First-principles data

| Compound | Symmetry | Functional | Remark | Net magnetic moment [μB/atom] |
|---|---|---|---|---|
| IrCu3Ac4O12 | P2/m | r²SCAN | the magnetic order is undecided | 0.1 |
| Al2V5C3 | R-3m | r²SCAN | - | 0.0 |
| SmLiSe2 | I41/amd | r²SCAN | 4f moments left out | 0.0 |
| Ba(OH)2·H2O | Imm2 | r2SCAN+rVV10 | - | 0.0 |
| Ir2Lu7S2 | Imm2 | GGA-PBE | - | 0.0 |
| Al4NbZr | F-43m | r²SCAN | - | 0.0 |
| Y2SeCl2 | R-3m | r2SCAN+rVV10 | - | 0.0 |
| KCo2F7 | I4/mmm | r2SCAN+U | - | 0.0 |
| GaCa2Si | Amm2 | r²SCAN | - | 0.0 |
| Bi3Cd3La | R3m | r²SCAN | - | 0.0 |
| Mg4SiTe2 | P3m1 | r2SCAN+rVV10 | - | 0.0 |
| Ag6V2F9 | C2/c | r2SCAN+U | the magnetic order is undecided | 0.2 |
| Fe3GeN | I4/mcm | r²SCAN | - | 0.0 |
| Lu3Ni2 | R-3 | r²SCAN | - | 0.0 |
| Si4B2O11 | P-4m2 | GGA-PBE | - | 0.0 |
| SnMnN2 | I-42d | r²SCAN | - | 0.0 |
| SrPtP | P63/mmc | r²SCAN | - | 0.0 |
| NaBH4 | P42/nmc | HSE | - | 0.0 |
| ScLiGeO4 | Imma | GGA-PBE | - | 0.0 |
| SbCN3 | R-3c | PBE0 | - | 0.0 |
| YKF4 | I41/amd | optB86b-vdW | - | 0.0 |
| Ta3Te2Se4 | C2/m | vdW-DF-cx | - | 0.0 |
| CoNa2O3 | Cmme | r²SCAN | - | 0.0 |
| Hg3TeI4 | P1 | HSE | - | 0.0 |